DFT results

Ge2Sb2Se5 (P-3m1, no. 164), freestanding sheet, 2-layer-thick film; HSE06@PBE; E_vac − E_CBM: 4.62 eV
silicon disulfide (Pa-3, no. 205), (001) facet, t_film = 5.7 Å; HSE06 (remark: doubtful: the cells may differ in a second way, such as a distortion that only some of them made, so their differences needn't come from the stated change); ionization energy: 6.84 eV
L10 PdNi (P4/mmm); RPBE; net magnetic moment μ: 0.55 Bohr magnetons per atom
KRb2Ti3P3Br6 (P-62m, no. 189); PBEsol; mass per unit volume: 3.594 g/cm³; average nearest-neighbour interatomic distance: 2.627 Å; length of lattice vector a: 7.235 Å; c-axis lattice parameter: 9.439 Å; average distance d_avg from Rb to the 6 nearest atoms: 3.268 Å; average distance d_avg from K to the 6 nearest atoms: 3.161 Å